Calculated properties

- β-phase Si3N4(0001) with 6.0 NH2 and 6.0 NH per nm² and 5.3 HF per nm² adsorbed on it, removal of one surface atom as SiF4(g), 1.50 nm² supercell: HSE06//r²SCAN+rVV10 (remark: not checked against measurements; an upper bound) energy of removal at the most favourable site found, using surface ligands where any are needed 6.42 eV
- initially bare GaN(10-10), after replacing 2 N by 3 O at 4.1 places per nm², reaction 2 N(surface) + 3/2 O2(g) → 3 O(surface) + N2(g), 0.99 nm² supercell: rev-vdW-DF2//r²SCAN+rVV10 (remark: not checked against measurements) mean reaction energy between zero coverage and this coverage -8.33 eV
- adsorbate-free Al(111), N atom (in NH2; bonded to 2 H, and to 2 Al of the surface; one of 2 alike) of the adsorbed product of the step N2H4 → NH2* + NH2* (N2H4 dissociates at its N-N bond), surface concentration Γ = 0.91 nm⁻²: PBEsol ΔSCF on r²SCAN+rVV10 geometries (remark: its lab check passed, but had no case like this; the product may have lower forms) EB(N 1s) (EF = 0, calibrated to one experimental line) 398.90 eV
- α-Al2O3 (space group R-3c, #167), Ta substituting for Al (TaAl), M_tot = 0 μ_B at q = +2, M_tot = 1 μ_B at q = +1: r2SCAN (remark: such barriers missed their lab check, and real ones can be far lower) Eb (Marcus), electron capture, q = +2 1.05 eV, classical hole capture barrier at charge +1 from the configuration coordinate diagram 1.52 eV, Marcus barrier for hole capture in charge state +1 1.34 eV
- SiHI2 on tetragonal MoSi2(112), Si-terminated, precovered with N(CH3)2 (4.0 nm⁻²), supercell area of 1.24 nm²: rev-vdW-DF2 (remark: the surface itself rearranges) net charge of the adsorbed species by Bader analysis -0.27 e, adsorption-induced work function change 0.59 eV, ω_max of the adsorbate (harmonic) 2151 1/cm
- reaction CHC* → CH* + C* on Al-terminated D023-ZrAl3(110): RPBE//rev-vdW-DF2 (remark: the saddle has no imaginary mode on a rigid slab) barrier height from the adsorbed reactant to the transition state 1.29 eV
- amorphous Ga-Zn-O with Ga:Zn = 1:1, O atom (of a hydroxyl; neighbours Ga at 1.85 Å (which has 4 O), Zn at 1.97 Å (4 O); H at 0.971 Å; 0.97 Å from the defect) at interstitial H (charge +1; as a hydroxyl; nearest metals Ga at 2.4 Å, Zn at 2.6 Å, Ga at 2.7 Å, Zn at 2.9 Å and Ga at 3.1 Å): LAK on r²SCAN geometries (remark: such values missed their lab check; a learned potential made the glass) C_Q(¹⁷O) 6.74 MHz, asymmetry ηQ of the quadrupole coupling tensor 0.89
- H/Ge(110) at a coverage of one H on every top-layer Ge atom, etch step (*Ge)GeF3 → *GeF + GeF2(g) (GeF2 leaving; once the site has reacted with 2 HF), cell area 1.36 nm²: RPBE//r²SCAN+rVV10 (remark: r2SCAN+rVV10 missed its lab check on barriers) forward barrier height ΔE‡ 0.41 eV
- OH-terminated anatase TiO2(001) (4.7 terminal OH nm⁻²), C atom (bonded to 2 H, C and Si) of intact adsorbed Si(nPr)(OMe)3, surface concentration Γ = 0.78 nm⁻²: r²SCAN ΔSCF on r²SCAN+rVV10 geometries (remark: its lab check passed, but had no case like this; the real surface's full reconstruction is left out) binding energy Eb of the carbon 1s level with respect to the vacuum level of the surface without adsorbates (calibrated to one measured line) 289.48 eV
- otherwise clean GaP(001)(2×4) terminated by heterodimers, reaction AsH2C(CH3)3(g) + Cl* → AsHC(CH3)3* + HCl(g) (exchange with a surface group; the molecule's H atom bonds to the surface group's Cl atom, and the rest of the molecule stays on the surface) at a surface Ga atom, hydrogen attached to an adjacent phosphorus atom, in-plane cell area 2.36 nm²: r²SCAN+rVV10 (remark: not checked against measurements) adsorption energy prior to reaction (negative values indicate binding) -1.09 eV, energy of reaction ΔEr (reactants and products both separated) 0.28 eV, net energy change for adsorption plus surface reaction, starting from separated reactants and excluding product desorption -0.14 eV, energy cost of releasing the product molecule from the surface into the gas phase 0.42 eV
- GaSb (space group F-43m, #216), C_Sb substitutional defect at a 90° Shockley partial with Ga core, Burgers vector 1/6⟨112⟩, line along ⟨110⟩, glide plane (111), core structure: glide set, with the double-period reconstruction, one defect per 17.3 Å of line: HSE06 on r²SCAN geometries (remark: not checked against measurements; includes the potential of a charged line, which depends on the cell; an electronic state is unsure) charge transition level ε(+1/-1) at the dislocation core, relative to the bulk VBM 0.35 eV
- MgZnSe2 (space group P-4m2, #115), Pb substituting for Mg (PbMg), ordered alloy, under the most favorable growth conditions for the defect, Δμ_Pb = 0 eV and Δμ_Mg = -1.61 eV relative to the elemental phases: r²SCAN+rVV10 with HSE06 band edges (remark: not checked against measurements) defect formation energy at the valence band maximum (q = +2) -0.60 eV, defect formation energy at the valence band maximum (q = +1) 0.00 eV, defect formation energy at the valence band maximum (q = 0) 1.21 eV, defect formation energy E^f for a mid-gap Fermi level 1.21 eV
- GaAs (space group F-43m, #216), Mg_Ga at the As core of the vacancy-type Frank partial, Burgers vector b = 1/3⟨111⟩, dislocation line ∥ ⟨110⟩, stacking fault plane (111), most stable core found, defect spacing along the line 16.0 Å: r2SCAN (remark: this method missed its lab check in Si; includes the potential of a charged line, which depends on the cell) defect–dislocation binding energy for q = -1, positive for attraction 0.88 eV
- gas-phase proton-transfer reaction MoO2BrI + HI → MoO2I2 + HBr: transition-state theory with Eckart tunneling on PW6B95-D3(BJ)//ωB97X-D3(BJ) (remark: the same calculation in ωB97M-V missed its lab check on rates) log10(k∞/cm³ molecule⁻¹ s⁻¹) at 100 °C -21.2, log10(k∞/cm³ molecule⁻¹ s⁻¹) at 200 °C -19.6, log10(k∞/cm³ molecule⁻¹ s⁻¹) at 300 °C -18.5, log10(k∞/cm³ molecule⁻¹ s⁻¹) at 400 °C -17.7
- amorphous In-Zn-O with In:Zn = 1:5, O atom (bonded to 4 Zn; 2.68 Å from the defect) at interstitial H (charge +1; as a hydroxyl; nearest metals Zn at 2.4 Å, Zn at 2.4 Å, Zn at 2.5 Å, Zn at 2.8 Å and Zn at 2.8 Å): LAK on r²SCAN geometries (remark: such values missed their lab check; a learned potential made the glass) C_Q(¹⁷O) -2.01 MHz
- reaction Al(C2H5)2(Cp)* → Al(C2H5)(Cp)* + C2H5* on Al/Cu-terminated η2-CuAl(001) (axes b < c < a): harmonic transition-state theory on optB88-vdW//rev-vdW-DF2 (remark: the same calculation in rev-vdW-DF2 missed its lab check on barriers; an adsorbate's ring lies on the surface, and has nearly left its metal) log10(k1/s⁻¹), forward step, T = 200 °C 11.4, log10(k1/s⁻¹), forward step, T = 300 °C 12.0, log10(k1/s⁻¹), forward step, T = 400 °C 12.4
- baddeleyite (ZrO2), Ru substituting for Zr (RuZr), charge -1, spin 1/2, about C1 symmetry, nucleus: O with 3 Zr at 2.13 to 2.28 Å and 1 Ru at 2.23 Å, 2.23 Å from the atom with the most spin: HSE06 smallest-magnitude principal value of the ¹⁷O hyperfine tensor -2.47 MHz, intermediate-magnitude principal value of the ¹⁷O hyperfine tensor -3.44 MHz, ¹⁷O HFC principal value Aii (greatest in magnitude) -9.12 MHz, core spin-polarisation contribution to A_iso(¹⁷O) 0.53 MHz
- gaseous TeO2F2, name: difluorodioxotellurium: G0W0@ωB97X-D3(BJ)//ωB97X-D3(BJ) (remark: not checked against measurements) binding energy of occupied level 2 counted down from the HOMO, degenerate levels counted once 13.7 eV, binding energy of occupied level 3 counted down from the HOMO, degenerate levels counted once 14.8 eV, binding energy of occupied level 4 counted down from the HOMO, degenerate levels counted once 16.6 eV, binding energy of occupied level 5 counted down from the HOMO, degenerate levels counted once 16.7 eV, binding energy of occupied level 6 counted down from the HOMO, degenerate levels counted once 17.1 eV, binding energy of occupied level 7 counted down from the HOMO, degenerate levels counted once 17.8 eV
- RuO4 on NH-terminated θ-TaN(0001), a complete NH layer occupying the next N sites, molecular adsorption, coverage 1.12 nm⁻²: rev-vdW-DF2 (remark: not checked against measurements; an idealized termination; a bond of the surface opens) adsorption energy, negative when adsorption is favourable -2.29 eV
- the gas-phase reaction TaCl4(NHMe) → TaHCl4 + HN=CH2: transition-state theory on PBE0-D3(BJ) (remark: not checked against measurements; the saddle lies below the separated products) log10 of the high-pressure-limit unimolecular rate constant k∞ in s⁻¹ at 400 °C -1.9
- B at the coincidence interface of Ir(111) with N-terminated WC-type TaN(0001), most stable site, one solute atom per 1.02 nm², matched at 16:13 surface cells, rotated by 13.9°, TaN strained by 2.7% and 2.7%: r2SCAN (remark: an idealized interface, with no sites tried inside the TaN) shortest B–N interatomic distance involving the solute 1.38 Å, shortest B–Ir interatomic distance involving the solute 1.90 Å, Bader charge of the B solute 1.35 e, site volume of the B solute from Voronoi tessellation 16.3 Å³
- reaction Ir(C2H4)2Cp(g) + 5/6 chd(g) → Ir(s) + 25/18 C6H6(g) + 17/6 C2H4(g), chd: 1,3-cyclohexadiene: ωB97M-V with measured sublimation enthalpies (remark: this method missed its lab check) reaction enthalpy at 298 K -0.61 eV
- TiB2 (space group P6/mmm, #191), AlB2-type, uniaxial tension along [2-1-10], other stress components relaxed: r2SCAN strain perpendicular to both the pulling direction and [0001] at 1% axial extension -0.1 %, strain perpendicular to both the pulling direction and [0001] at 2.5% axial extension -0.2 %, strain perpendicular to both the pulling direction and [0001] at 5% axial extension -0.3 %, strain perpendicular to both the pulling direction and [0001] at 7.5% axial extension -0.4 %, strain perpendicular to both the pulling direction and [0001] at 10% axial extension -0.5 %, strain perpendicular to both the pulling direction and [0001] at 12.5% axial extension -0.5 %
- AB-type thermal ALD process for Rh on Rh(100) (A = Rh(C2H4)2(acac), B = O2), doses: 10 Pa for 2 s then 100 Pa for 10 s, with 5 s purges, acac: acetylacetonate: a mean-field microkinetic model on RPBE//rev-vdW-DF2 (worse than guessing on published processes) (remark: this model missed its lab check; the model has no sink for the precursor's carbon, so any that stays limits growth; saturation is unsure, as dense layers rebuild the surface; no growth of Rh; that may be false, as this functional puts deposition too far uphill) net number of Rh atoms deposited per unit area per cycle at 200 °C 0.014 atoms/nm², net number of Rh atoms deposited per unit area per cycle at 300 °C 0.012 atoms/nm²